Computed values

- the gas-phase reaction Ru(EtCp)2 + NH3 → Ru(EtCp)(NH2) + EtCpH: transition-state theory on PBE0-D3(BJ) (remark: not checked against measurements; the saddle lies below the separated products; the barrier from the reactants' complex may be much higher) log10 k<sub>eff</sub> (s⁻¹) per molecule at 100 Pa co-reactant pressure and 200 °C -22.4, log10 k<sub>eff</sub> (s⁻¹) per molecule at 100 Pa co-reactant pressure and 300 °C -17.2, log10 k<sub>eff</sub> (s⁻¹) per molecule at 100 Pa co-reactant pressure and 400 °C -14.3
- gas-phase reaction TeEt2 + NH3 → TeEt(NH2) + C2H6: transition-state theory on ωB97M-V//PBE0-D3(BJ) (remark: not checked against measurements; the barrier from the reactants' complex may be much higher) log10 k<sub>eff</sub> (s⁻¹) per molecule at 100 Pa co-reactant pressure and 200 °C -29.4, log10 k<sub>eff</sub> (s⁻¹) per molecule at 100 Pa co-reactant pressure and 300 °C -23.7, log10 k<sub>eff</sub> (s⁻¹) per molecule at 100 Pa co-reactant pressure and 400 °C -19.7